DFT results

Compound	Space group	System	Theory	Remark	Result
orthorhombic Cr-Pt compound CrPt5	Amm2	-	r2SCAN	-	density of states within about 0.4 eV of the Fermi level 1.252 states/eV per atom; largest spin moment on one atom 3.203 μB
monoclinic Y-Ir-Ni compound Y2IrNi	P21/m	-	PBEsol	-	formation energy -0.6 eV/atom
In3P2O8	I-43d	-	HSE06	doubtful: it includes the strain energy of another functional's geometry	formation energy -2.0 eV/atom
rhombohedral In2PAs	R3m	C atom occupying a P lattice site (site 1 of 4), 1 out of 12	PBEsol	doubtful: it relaxed to a cell whose proportions differ from the given one's by over 8%	substitution energy 3.3 eV
CaCoF5	C2/c	neutral Co interstitial, 28-atom cell	SOGGA	not the ground state	net spin moment of the cell 17 μB; largest spin moment on one atom 2.996 μB
(101)-oriented tetragonal Ti-Mo compound Ti4Mo surface	I4/m	8.7 Å thin film	rVV10	-	density of states within about 0.2 eV of the Fermi level 1.394 states/eV per atom
monoclinic YVOSe2	C2/m	-	r2SCAN	-	density of states within about 0.4 eV of the Fermi level 0.235 states/eV per atom; spin polarisation near the Fermi level 90.19 %; largest spin moment on one atom 1.945 μB
YRhPtSi2	I-4m2	neutral Si vacancy, 25-atom cell, from the pure elements	PBEsol	-	formation energy 2.6 eV
BaY2O4	Fd-3m	neutral Ba vacancy, 28-atom cell	r2SCAN	-	net spin moment of the cell 2 μB; largest spin moment on one atom 0.471 μB
(11-20)-oriented trigonal SrBeSbH surface	P3m1	8.4 Å thin film	r2SCAN+D3(BJ)-ATM	-	calculated band gap 1.5 eV
(10-10)-oriented hexagonal Au-Cu-Ga compound Au3Cu3Ga surface	P63/m	12.5 Å thin film	r2SCAN	-	density of states within about 0.2 eV of the Fermi level 0.297 states/eV per atom
monoclinic WMo4S4Se6	Cm	-	MACE-MPA-0+D3(BJ) (machine-learned potential)	-	shear modulus (Hill average) 39.70 GPa; Young's modulus (Hill average) 99.28 GPa; Poisson's ratio (Hill average) 0.250